Computed values

crystal, case, theory, remark, "solute segregation energy, referenced to a substitutional site in bulk TiSi2 (negative values favour segregation) [eV]"
B substituting for Si at the metastable form of the coincidence interface of C54 TiSi2(001) with N-terminated TiN(111), "substituting for Si 1.1 Å from the interface plane, one solute atom per 1.38 nm², matched at 7:19 surface cells, rotated by 4.2°, TiN strained by -3.1% and -3.6%, with a the shortest axis and c the longest", DFT (r2SCAN), "not checked against measurements; an idealized interface, with no sites tried inside the TiN; the clean interface may be only metastable", -1.29
Mo substitution for Ti at the (131) TB of C54 TiSi2, "substituting for Ti 1.3 Å from the boundary plane, one solute atom per 0.73 nm², with a the shortest axis and c the longest", DFT (r2SCAN), not checked against measurements, 0.22